Calculated properties

crystal; symmetry; functional; remark; net magnetization [Bohr magnetons per atom]
lithium vanadium molybdenum oxide Li5V2Mo3O10; C2/m; r²SCAN+U+rVV10; the magnetic order is undecided; 0.05
platinum zinc silicide Pt7ZnSi; Amm2; DFT (r2SCAN); -; 0.00
Ag2CoO2; P-3m1; DFT (r2SCAN); -; 0.03
Zr2W3C5; P63/mmc; DFT (r2SCAN); -; 0.00
In2AlHTe3S; Cm; DFT (r2SCAN); -; 0.00
potassium copper manganese selenide KCuMn3Se4; Cmme; DFT (PBE); -; 0.00
CsAg2F7; Pbcn; DFT (r2SCAN); -; 0.00
cadmium manganese chloride CdMnCl4; Fdd2; r²SCAN+U; -; 0.00
Hf11Ge5O32; P-4; DFT (r2SCAN); -; 0.00
Pb2AlSbO6; Fm-3m; DFT (r2SCAN); -; 0.00
Rb2AuSb; Cmcm; DFT (PBE); -; 0.00
dysprosium platinum silicide DyPt2Si; Pnma; DFT (PBE); 4f moments left out; 0.00
Cs3(B12H12)Br; R-3m; DFT (r2SCAN); -; 0.00
Mn2Ge5O12; P-1; r²SCAN+U+rVV10; -; 0.00
lithium osmium oxide Li3OsO4; C2/c; DFT (r2SCAN); -; 0.00
Rb2Mn3Te4; Ibam; r²SCAN+rVV10; -; 0.00
Ti-W-Al compound Ti2WAl; P4/mmm; DFT (r2SCAN); -; 0.00
KCu2ClF5; Cc; DFT (r2SCAN); -; 0.00
UOSe; P4/nmm; r²SCAN+rVV10; -; 0.67
lithium cobalt vanadium fluoride LiCoVF7; P-1; r²SCAN+U; -; 0.00
U-Cu-Sn compound UCuSn; P6_3/mmc; DFT (r2SCAN); -; 0.00
TlAcTe2; Fm-3m; r²SCAN+rVV10; -; 0.00
V2NiB2H; P4/mbm; DFT (r2SCAN); -; 0.00
caesium sulfide; P6_3/mmc; HSE06+D3; -; 0.00
YUO4; I41/amd; DFT (r2SCAN); -; 0.17
Cu2SnSiSe4; Ama2; DFT (r2SCAN); -; 0.00
CoRuF6; R-3; DFT (r2SCAN); -; 0.00
lithium iron sulfide; C2/m; DFT (r2SCAN); -; 0.00
zirconium beryllium silicide ZrBeSi; P6_3/mmc; DFT (r2SCAN); -; 0.00
lithium yttrium scandium silicide Li4YScSi4; P4/mmm; DFT (PBE); -; 0.00
λ-manganese dioxide; -; r²SCANh; -; 0.00
lutetium platinum germanide Lu2Pt3Ge; P6_3/mmc; DFT (r2SCAN); -; 0.00